Computed values

compound & case & method & remark & result \\
\hline
wz-GaN:Be,Ti with 12.5% Be and 12.5% Ti as percentages of all cation sites & stress-free, one quasi-random Ga36Be6Ti6N48 cell, single domain & HSE06 & not checked against measurements & stiffness coefficient C11 342 GPa; stiffness coefficient C12 134 GPa; stiffness coefficient C13 109 GPa; stiffness coefficient C33 331 GPa; stiffness coefficient C44 94 GPa \\
lead-doped ZrO$_{2}$ in the polar Pca2_1 phase, Pb on 3.12% of cation sites with compensating V_O on 1.56% of O sites & stress-free, one quasi-random Zr31PbO63 cell, single domain, axis 1 the long one and 3 along the polarization as counted from fluorite & r²SCAN+rVV10 & not checked against measurements & stiffness coefficient C11 358 GPa; stiffness coefficient C22 356 GPa; stiffness coefficient C33 355 GPa; stiffness coefficient C23 116 GPa; stiffness coefficient C13 103 GPa; stiffness coefficient C12 134 GPa \\
In- and Ta-codoped o-HfO$_{2}$ (Pca2₁), In at 6.25% and Ta at 6.25% of the cation sublattice & stress-free, one quasi-random Hf28In2Ta2O64 cell, single domain, axis 1 the long one and 3 along the polarization as counted from fluorite & r²SCAN+rVV10 & not checked against measurements & stiffness coefficient C11 390 GPa; stiffness coefficient C22 411 GPa; stiffness coefficient C33 399 GPa; stiffness coefficient C23 135 GPa; stiffness coefficient C13 113 GPa; stiffness coefficient C12 153 GPa \\
polar orthorhombic (Pca21) ZrO2 with Er on 12.5% of the cation sites and compensating vacancies on 3.12% of the O sites & stress-free, one quasi-random Zr28Er4O62 cell, single domain, axis 1 the long one and 3 along the polarization as counted from fluorite & LDA & not checked against measurements; a more distorted form of the stress-free polar phase is lower & stiffness coefficient C11 348 GPa; stiffness coefficient C22 374 GPa; stiffness coefficient C33 383 GPa; stiffness coefficient C23 141 GPa; stiffness coefficient C13 134 GPa; stiffness coefficient C12 160 GPa \\